First-principles data

Q: What does r²SCAN give for Sc4SnBiN2 in P-6m2?
A: The 3d orbital population per Sc atom (occupied states) is 1.7, the barycentre of the filled part of the Sc 3d band referenced to the Fermi energy is -2.67 eV, the 5s orbital population per Sn atom (occupied states) is 1.5, the barycentre of the filled part of the Sn 5s band referenced to the Fermi energy is -7.48 eV, the 5p orbital population per Sn atom (occupied states) is 2.9 and the barycentre of the filled part of the Sn 5p band referenced to the Fermi energy is -2.83 eV.

Task: estimate the r²SCAN result for La3MgCu2 in P4/mmm.
Answer: mean La Bader volume 26.8 Å³, mean Mg Bader volume 29.1 Å³ and mean Cu Bader volume 25.3 Å³

Q: What does r²SCAN give for β-V3S?
A: The real relative permittivity (n² − k²) at 633 nm is 1.5 and the ε″(633 nm) is 30.

Q: What does HSE give for CsSrI3 (cesium strontium iodide) in Cmcm, No. 63?
A: The calculated lowest direct bandgap is 4.91 eV, the calculated band-gap energy (incl. SOC) is 4.43 eV and the calculated lowest direct energy gap with spin–orbit effects is 4.63 eV.

Q: What does r²SCAN give for Ca2TiPd3As4 in P-4m2, No. 115?
A: The average Bader charge of Ca is 1.45 e, the average Bader charge of Ti is 1.40 e, the average Bader charge of Pd is -0.57 e and the average Bader charge of As is -0.65 e.

Task: estimate the r²SCAN result for Mg6AgZn5 in Cmmm.
Answer: principal component of the electric field gradient at the silver site -0.50 ×10²¹ V/m² and Ag quadrupolar asymmetry parameter η_Q 0.88

Q: What does r2SCAN+U give for NpV2PoO8 in Cm?
A: The μ_0M_s is 0.34 T.

Q: What does r2SCAN+rVV10 give for K2MgSnBr6 in P21/c?
A: The energy above hull (E_hull) is 27 meV/atom, the energy of cohesion is 3.15 eV atom⁻¹, the calculated density is 3.74 g/cm3 and the ΔE_f with SOC is -1.542 eV atom⁻¹.

Task: estimate the r²SCAN result for Ba2Ir2Al3 in C2/m.
Answer: reflectivity at 450 nm 42 %, reflectivity at 550 nm 48 %, reflectivity at 633 nm 51 % and reflectivity at 650 nm 51 %

Q: What does r²SCAN give for Ca2LaAg3 in Cmmm, No. 65?
A: The partial DOS of Ca 3d states at E_F per eV and Ca atom is 0.54, the partial DOS of La 5d states at E_F per eV and La atom is 1.25, the partial DOS of La 4f states at E_F per eV and La atom is 0.14 and the partial DOS of Ag 4d states at E_F per eV and Ag atom is 0.045.

Q: What does r²SCAN give for Y3As2Se in Immm, No. 71?
A: The ε_2^inter(0.5 eV) is 1.8, the ε_2^inter(0.75 eV) is 0.71, the ε_2^inter(1 eV) is 0.33, the ε_2^inter(1.25 eV) is 0.20, the ε_2^inter(1.5 eV) is 0.17 and the ε_2^inter(2 eV) is 3.4.

Q: What does r²SCAN give for CuMnHfS4 in Imma?
A: The Mn quadrupolar coupling magnitude is 6.47 MHz, the frequency of the uppermost Mn NQR line is 1.94 MHz, the principal component of the electric field gradient at the hafnium site is 9.87 ×10²¹ V/m², the Hf quadrupolar asymmetry parameter η_Q is 0.49, the Hf quadrupolar coupling magnitude is 804 MHz and the frequency of the uppermost Hf NQR line is 168 MHz.

Q: What does r²SCAN give for La2Rh4Sb3As in P-4m2, No. 115?
A: The worst-axis ρ_0λ is 54.2 ×10⁻¹⁶ Ω m².

Task: estimate the r2SCAN+rVV10 shifted to the HSE06 gap result for C12H10F3N3O in P-1, No. 2.
Answer: refractive index along the a axis at 589 nm 1.57, refractive index for 589 nm light polarised at an angle of 44° to the b-axis 1.77 and principal refractive index at 589 nm (axis inclined 21° to c) 1.79

Q: What does r²SCAN give for SrPd2SnBi in P4/nmm, No. 129?
A: The mean Sr Bader volume is 20.1 Å³, the mean Pd Bader volume is 23.8 Å³, the mean Sn Bader volume is 24.6 Å³ and the mean Bi Bader volume is 28.9 Å³.

Q: What does r2SCAN+U give for KTlUI6 in P-31c, No. 163?
A: The μ_0M_s is 0.052 T.

Task: estimate the r²SCAN result for HfCuZn in Immm.
Answer: real relative permittivity (n² − k²) at 633 nm -6.6 and ε″(633 nm) 24

Q: What does r2SCAN+rVV10 give for K3Na2SnBi3 in Ibca?
A: The hole mass parallel to the c-axis is 0.41 m_e, the m_h* along a is 0.52 m_e and the hole eff. mass (b direction) is 24 m_e.

Task: estimate the r2SCAN+rVV10 result for Cd3SeS2 in Fdd2, No. 43.
Answer: enthalpy of formation -0.8 eV atom⁻¹

Task: estimate the r2SCAN+U+rVV10 result for Li2TlMnBr6 in R-3, No. 148.
Answer: calculated lowest direct bandgap 1.05 eV and calculated band-gap energy (incl. SOC) 0.89 eV

Q: What does r²SCAN give for Ba2Pd6ZnIn in R-3, No. 148?
A: The 5p orbital population per Ba atom (occupied states) is 6.0, the barycentre of the filled part of the Ba 5p band referenced to the Fermi energy is -13.89 eV, the 4d orbital population per Pd atom (occupied states) is 9.5, the barycentre of the filled part of the Pd 4d band referenced to the Fermi energy is -2.63 eV, the 3d orbital population per Zn atom (occupied states) is 10 and the barycentre of the filled part of the Zn 3d band referenced to the Fermi energy is -7.18 eV.

Q: What does r2SCAN+U shifted to the HSE06 gap give for NiCr2O4 in I41/amd?
A: The n_⊥c (λ = 589 nm) is 2.22 and the RI at 589 nm (along c) is 2.20.

Q: What does r2SCAN + SOC give for Ca4Se3S in P2/c, No. 13?
A: The spin-orbit splitting energy Δ_0 of the valence band is 0.34 eV, the valence-band spin splitting Δ_v is 0.00 meV, the α (VB spin splitting) is 0.00 eV Å, the CB spin splitting is 0.00 meV and the spin-splitting coefficient α for conduction electrons is 0.00 eV Å.

Task: estimate the r2SCAN + SOC result for C4H6N4O8 in P-1, No. 2.
Answer: valence-band spin splitting Δ_v 0.00 meV, α (VB spin splitting) 0.00 eV Å, CB spin splitting 0.00 meV and spin-splitting coefficient α for conduction electrons 0.00 eV Å